With r2SCAN+U, we obtain for normal spinel Mg2TiO4 in Fd-3m (temperature: 300) a lattice thermal conductivity along the most conductive direction at 300 K (BTE, r2SCAN+U) of 28.48 W/(m K), an average κ_L at 300 K without isotope scattering (r2SCAN+U, phonon BTE) of 29.16 W/(m K), a four-phonon scattering fraction for heat-carrying modes at 300 K from the Boltzmann transport equation with r2SCAN+U of 4.0 %, a Λ_50 (r2SCAN+U phonon BTE, 300 K) of 67.3 nm, a κ_ph,a (300 K, r2SCAN+U BTE) of 28.48 W/(m K) and a κ_lat,b (300 K, BTE, r²SCAN+U) of 28.48 W/(m K).